1. Ba2LaAs2Cl (P-3m1): PBEsol density 5.09 g/cm3, formation energy ΔE_cp relative to the most competing phases 19 meV/atom
2. Ca3MgAg3 (Cmcm): PBEsol density 4.39 g/cm3, formation energy ΔE_cp relative to the most competing phases 13 meV/atom, total density of states (TDOS) at E_F 0.58 per eV per atom
3. InSe3 (P1): r²SCAN+rVV10 density 5.04 g/cm3, formation energy ΔE_cp relative to the most competing phases 62 meV/atom, crystal binding energy relative to isolated atoms 3.03 eV/atom
4. Sm12Ni27Sb20 (Pmm2): r²SCAN+rVV10 density 8.92 g/cm3, formation energy ΔE_cp relative to the most competing phases -3 meV/atom, total density of states (TDOS) at E_F 0.50 per eV per atom
5. K2Ni2(SO4)3 (P213): r²SCAN+U density 3.36 g/cm3, formation energy ΔE_cp relative to the most competing phases -7 meV/atom
6. Ag2CdO4 (I41/amd): r2SCAN density 6.47 g/cm3, formation energy ΔE_cp relative to the most competing phases 117 meV/atom, crystal binding energy relative to isolated atoms 2.95 eV/atom
7. Ti5Be2B8 (P2/m): r2SCAN density 4.25 g/cm3, formation energy ΔE_cp relative to the most competing phases 29 meV/atom, crystal binding energy relative to isolated atoms 6.27 eV/atom, total density of states (TDOS) at E_F 0.23 per eV per atom
8. BAsO3 (P213): r2SCAN density 1.98 g/cm3, formation energy ΔE_cp relative to the most competing phases 14 meV/atom, crystal binding energy relative to isolated atoms 5.41 eV/atom
9. Cr5C4N (Amm2): r2SCAN density 6.60 g/cm3, formation energy ΔE_cp relative to the most competing phases 97 meV/atom, crystal binding energy relative to isolated atoms 5.35 eV/atom, total density of states (TDOS) at E_F 0.24 per eV per atom
10. ZrMoGeC (P-6m2): PBEsol density 7.84 g/cm3, formation energy ΔE_cp relative to the most competing phases 22 meV/atom, total density of states (TDOS) at E_F 0.34 per eV per atom
11. Mn2CoIr6Ga2Ge (Immm): r2SCAN density 15.50 g/cm3, formation energy ΔE_cp relative to the most competing phases 30 meV/atom, crystal binding energy relative to isolated atoms 5.65 eV/atom, total density of states (TDOS) at E_F 0.30 per eV per atom
12. GaAlSi4As2 (P63mc): r²SCAN+rVV10 density 3.49 g/cm3, formation energy ΔE_cp relative to the most competing phases 44 meV/atom, crystal binding energy relative to isolated atoms 4.24 eV/atom
13. In6MoO12 (R-3): r2SCAN density 6.94 g/cm3, formation energy ΔE_cp relative to the most competing phases 32 meV/atom, crystal binding energy relative to isolated atoms 4.72 eV/atom
14. BiGa2O4 (I41/amd): r2SCAN density 6.17 g/cm3, formation energy ΔE_cp relative to the most competing phases 151 meV/atom, crystal binding energy relative to isolated atoms 4.42 eV/atom, total density of states (TDOS) at E_F 0.03 per eV per atom
15. V2Ru4ZnSn (P4/mmm): HSE06 density 10.34 g/cm3, formation energy ΔE_cp relative to the most competing phases -6 meV/atom
16. Sc2Si4O11 (C2): r2SCAN density 3.25 g/cm3, formation energy ΔE_cp relative to the most competing phases 34 meV/atom, crystal binding energy relative to isolated atoms 6.67 eV/atom
17. vanadium(II) fluoride (Pbca): r2SCAN density 4.26 g/cm3, formation energy ΔE_cp relative to the most competing phases 30 meV/atom, crystal binding energy relative to isolated atoms 5.16 eV/atom [measured: VF2 (tetragonal, P42/mnm): density = 3960 kg/m³]
18. Cu5V2O8 (P21/c): r²SCAN+U density 4.76 g/cm3, formation energy ΔE_cp relative to the most competing phases 28 meV/atom
19. CuAl3O2N2 (P-3m1): r²SCAN+rVV10 density 4.71 g/cm3, formation energy ΔE_cp relative to the most competing phases 174 meV/atom, crystal binding energy relative to isolated atoms 5.76 eV/atom
20. TaWCr (Imma): PBEsol density 15.14 g/cm3, formation energy ΔE_cp relative to the most competing phases 111 meV/atom, total density of states (TDOS) at E_F 0.91 per eV per atom
21. LiTa8Mo4N16 (P4/mmm): r²SCAN+rVV10 density 11.22 g/cm3, formation energy ΔE_cp relative to the most competing phases 97 meV/atom, crystal binding energy relative to isolated atoms 6.90 eV/atom, total density of states (TDOS) at E_F 0.27 per eV per atom
22. MnSnGeO6 (P42nm): r²SCAN+U density 6.19 g/cm3, formation energy ΔE_cp relative to the most competing phases 42 meV/atom
23. NaPO3 (P21/c): r2SCAN density 2.53 g/cm3, formation energy ΔE_cp relative to the most competing phases 21 meV/atom, crystal binding energy relative to isolated atoms 4.98 eV/atom [measured: NaPO3 (amorphous): density = 2.48 g/cm³ (metaphosphate glass)]
24. NaSc3S4 (R-3m): r²SCAN+rVV10 density 3.19 g/cm3, formation energy ΔE_cp relative to the most competing phases 5 meV/atom, crystal binding energy relative to isolated atoms 5.35 eV/atom, total density of states (TDOS) at E_F 0.34 per eV per atom